We ran r2SCAN with hybrid band edges on the amorphous Sc0.7B0.3O1.5/4H-SiC interface (remark: a learned potential made the glass) and found that its valence-band offset ΔEv (hole barrier) is 2.46 eV.
When amorphous HfSiO4 with an Ag3Al overlayer is calculated with r2SCAN with HSE06 band edges (remark: a learned potential made the glass; doubtful), the Schottky barrier to the valence band is 4.66 eV.